Calculated properties

cubic gallium arsenide, interstitial platinum atom, charge +1, spin 1/2, about C1 symmetry, nucleus: Pt with 3 As at 2.36 to 2.62 Å and 3 Ga at 2.43 to 2.73 Å, part of the defect, 2.36 Å from the atom with the most spin; HSE06 (remark: transition-metal guests' couplings missed their lab check; much of the isotropic part may be the PAW potential's error; the orbital term is left out, and may be large); ¹⁹⁵Pt isotropic hyperfine constant: -489 MHz
diamond cubic silicon (Fd-3m), substitutional platinum complexed with substitutional gallium, charge 0, spin 1/2, about Cs symmetry, nucleus: Pt with 3 Si at 2.33 to 2.35 Å and 1 Ga at 2.50 Å, part of the defect and with the most spin; r2SCAN on HSE06 geometries (remark: transition-metal guests' couplings missed their lab check; much of the isotropic part may be the PAW potential's error; the orbital term is left out, and may be large; in a test radical the isotropic part was over 25% off the all-electron value); ¹⁹⁵Pt isotropic hyperfine constant: -397 MHz